VSnS3Te in P3m1, No. 156, neutral S-on-Sn antisite defect (S_Sn), supercell size: 24 atoms
functional: rVV10
mean density of states in a window of roughly ±0.4 eV centred on EF: 0.480 states/eV per atom
spin polarization near EF: 68.51 %
total spin magnetic moment of the cell: 4.597 μ_B
largest local spin magnetic moment μ_spin: 1.241 μ_B

ZrTiIr2Co2Zn2 in P-4m2, No. 115, neutral Ti-on-Ir antisite defect (Ti_Ir), supercell size: 32 atoms
functional: vdW-DF2
mean density of states in a window of roughly ±0.4 eV centred on EF: 0.521 states/eV per atom
spin polarization near EF: 7.44 %
total spin magnetic moment of the cell: 1.078 μ_B
largest local spin magnetic moment μ_spin: 0.530 μ_B

Nb4FeP in P4/mcc, Mo substituting for Nb, 1 in 16
functional: PBEsol
mean density of states in a window of roughly ±0.4 eV centred on EF: 0.969 states/eV per atom

A15 Cr3Rh in Pm-3n, Y substituting for Cr, 1 in 24
functional: MS-PBEl
remark: doubtful
mean density of states in a window of roughly ±0.4 eV centred on EF: 0.926 states/eV per atom
spin polarization near EF: 5.10 %
total spin magnetic moment of the cell: 17.69 μ_B
largest local spin magnetic moment μ_spin: 2.855 μ_B

Y3PbC in Pm-3m, No. 221, Sb dopant on a Pb site (Sb_Pb), 1 out of 8
functional: HSE06
mean density of states in a window of roughly ±0.4 eV centred on EF: 0.398 states/eV per atom

BaFeCuGa5 in C2/m, No. 12
functional: PBEsol
mean density of states in a window of roughly ±0.4 eV centred on EF: 0.553 states/eV per atom
spin polarization near EF: -29.31 %
largest local spin magnetic moment μ_spin: 0.971 μ_B
mixing enthalpy with respect to Immm BaFe2Ga5 and Immm BaCu2Ga5: -8.573 meV atom⁻¹

La4Te7 in Cmm2, neutral Te vacancy (6-fold site), 33-atom cell
functional: PBEsol
remark: doubtful: it relaxed to a cell whose proportions differ from the given one's by over 8%
mean density of states in a window of roughly ±0.4 eV centred on EF: 0.202 states/eV per atom

PdBr2 in P42/mnm, No. 136, Se dopant on a Br site (Se_Br), doped with 12.5% selenium
functional: LDA
mean density of states in a window of roughly ±0.4 eV centred on EF: 0.583 states/eV per atom

U2Ni12P7 in P-6, La substituting for U (18-fold site), 1 in 4
functional: PBEsol
remark: doubtful
mean density of states in a window of roughly ±0.4 eV centred on EF: 0.926 states/eV per atom
spin polarization near EF: 26.11 %
total spin magnetic moment of the cell: 6.085 μ_B

Hf4N in Cmmm, No. 65
functional: LDA (VWN)
mean density of states in a window of roughly ±0.4 eV centred on EF: 0.667 states/eV per atom

CrB-type MnB, C dopant on a B site (C_B), doped with 8.33% carbon
functional: HSEsol
mean density of states in a window of roughly ±0.4 eV centred on EF: 0.260 states/eV per atom
spin polarization near EF: -23.02 %
total spin magnetic moment of the cell: 33.78 μ_B
largest local spin magnetic moment μ_spin: 3.078 μ_B

V12AuGa3 in Pmmm, No. 47
functional: r²SCAN
mean density of states in a window of roughly ±0.4 eV centred on EF: 1.295 states/eV per atom

TaTi3C4 in Cmmm, No. 65, Mn dopant on a Ti site (Mn_Ti) (site 1 of 2), 1 out of 12
functional: HSE06
mean density of states in a window of roughly ±0.4 eV centred on EF: 0.181 states/eV per atom
spin polarization near EF: -2.82 %
total spin magnetic moment of the cell: 2.478 μ_B
largest local spin magnetic moment μ_spin: 2.854 μ_B

Ir6Zn5Ge in Cmmm, No. 65
functional: HSE06
mean density of states in a window of roughly ±0.4 eV centred on EF: 0.245 states/eV per atom

HfTa2NbC4 in Pmm2, No. 25, Ti dopant on a Ta site (Ti_Ta) (site 2 of 2), 1 out of 8
functional: TASK
mean density of states in a window of roughly ±0.4 eV centred on EF: 0.288 states/eV per atom

LuPdSn in P31m, No. 157, neutral Pd vacancy (V_Pd) (next to 3 Lu and 6 Sn), supercell size: 27 atoms
functional: r2SCAN+SOC
mean density of states in a window of roughly ±0.4 eV centred on EF: 0.391 states/eV per atom